DFT results

| compound | symmetry | functional | remark | ΔH<sub>f</sub> [eV atom⁻¹] |
|---|---|---|---|---|
| Co<sub>3</sub>Ag<sub>3</sub>Cu intermetallic | Cm, monoclinic | r2SCAN | - | 0.3 |
| MgTiRh4Zn2 | I-4m2 | r2SCAN | - | -0.7 |
| manganese palladium silicide Mn<sub>2</sub>Pd<sub>5</sub>Si | Pbam, orthorhombic | MACE-MPA-0 (machine-learned potential) | not the ground state | -0.4 |
| HoSb<sub>2</sub>O<sub>4</sub>I | P4/mmm, tetragonal | MACE-MPA-0 (machine-learned potential) | - | -2.1 |